Calculated properties

gas-phase dissociation PMe2(NHtBu) → PMe2 + NHtBu / PBE0-D3(BJ)//ωB97X-D3(BJ) (remark: not checked against measurements) / energy required to break the bond at T = 0 K: 3.10 eV